Simulation summary

Compound & Symmetry & System & Functional & Energy relative to the unstrained structure [meV/atom] & Direction-averaged in-plane stress σ_ip (positive for tension) [GPa] \\
\hline
AlH3 & R-3c, no. 167 & -1% biaxial strain in the (10-10) plane & r2SCAN & 0.757 & -1.295 \\
SnSi3 & P-4m2 & -0.75% biaxial strain in the (001) plane & optB88-vdW & 1.083 & -0.944 \\